Crystal & Symmetry & System & Method & Incorporated Li content x (atoms/f.u.) \\
\hline
NiAsO3 & P-31m & element: Li & the filling of voids (a learned potential's choice of filling) & 1 \\
La2MgNiO6 & R-3 & - & the filling of voids (a learned potential's choice of filling) & 2 \\
AgCuHgSnSe4 & I-4 & element: Li & the filling of voids (r2SCAN+rVV10) & 4 \\
ZnCoFe4O8 & F-43m & - & the filling of voids (a learned potential's choice of filling) & 2 \\
FeVSbO6 & P42nm & - & the filling of voids (a learned potential's choice of filling) & 2 \\